DFT results

At the r²SCAN+rVV10 level, the (10-1) Ag1 Cs1 S1 Te2 Zr1 surface (P2_1/m) shows an ionization potential (IP) of 1.96 eV.
According to r²SCAN+rVV10, the (001) Ni1 P2 S6 Zn1 surface (P2/m) has an ionization potential (IP) of 6.31 eV.
At the r²SCAN+D4 level, the (001) H1 O6 P1 Te1 Zn1 surface (P2_1) shows an ionization potential (IP) of 6.55 eV.
According to r²SCAN+U+rVV10, a (001)-oriented surface of sodium nickel aluminum oxide (NaNi2AlO6) (P2/m) (no spin) has an ionization potential (IP) of 6.84 eV.
According to DFT (r2SCAN), the (102) B1 Be2 N4 P1 surface (I-42m) has an ionization potential (IP) of 5.68 eV.
At the DFT (r2SCAN) level, the (100) surface of BaZr4N6 (C2/c) shows an ionization potential (IP) of 1.48 eV.
According to DFT (r2SCAN), the (001) lanthanum oxyiodide surface (I4/mmm) has an ionization potential (IP) of 6.90 eV.
At the DFT (r2SCAN) level, the (112) surface of PbSm2ZrO7 (P4122) (remark: 4f levels left out) shows an ionization potential (IP) of 5.83 eV.
At the r²SCAN+rVV10 level, a (332)-oriented surface of gallium aluminum antimonide (Ga4Al5Sb9) (I-4m2) shows an ionization potential (IP) of 4.93 eV.
At the DFT (r2SCAN) level, a (110)-oriented surface of magnesium zinc oxide (MgZnO2) (P4/mmm) shows an ionization potential (IP) of 4.62 eV.
According to DFT (PBEsol), a (111)-oriented surface of zirconium tin oxide (ZrSnO4) (P2/c) has an ionization potential (IP) of 6.99 eV.
At the DFT (r2SCAN) level, the (12-30) surface of In2Si4O9 (P63/m) shows an ionization potential (IP) of 5.12 eV.
According to r²SCAN+rVV10, a (110)-oriented surface of barium protactinium oxide (Ba2Pa2O7) (Fd-3m) has an ionization potential (IP) of 3.80 eV.
According to r²SCAN+U+rVV10, the (001) copper metasilicate surface (Pmma) has an ionization potential (IP) of 7.07 eV.
According to DFT (r2SCAN), the (101) In2 N7 P3 surface (P-42_1m) has an ionization potential (IP) of 5.88 eV.
At the r²SCAN+rVV10 level, the (0001) surface of PdGe2Te2I2Br2 (P-3m1) shows an ionization potential (IP) of 4.37 eV.